DFT results

According to r²SCAN with HSE06 band edges, Gd incorporated on the Al sublattice in InAl3P4 (space group P-43m) (chemically ordered alloy, growth conditions giving the lowest formation energy, Δμ(Gd) = -2.93 eV, Δμ(Al) = -0.74 eV with respect to elemental Gd and Al) (remark: not converged with the cell's size; the guest's 4f shell is frozen; not checked against measurements) has a defect formation energy of the 0 charge state for E_F at the valence band edge of 2.03 eV and a formation energy for E_F in the middle of the band gap of 2.03 eV.
At the r²SCAN+rVV10 with HSE06 band edges + a hydrogenic model with r²SCAN's band mass level, Cd on Sb's site in BiSbTe3 (space group P2/m) (an ordered alloy, in the growth that favours it most, with chemical potentials relative to the elements of -1.03 eV for Cd and -0.33 eV for Sb) (remark: an unsure finite-size correction; not checked against measurements) shows a defect formation energy of the 0 charge state for E_F at the valence band edge of 0.43 eV.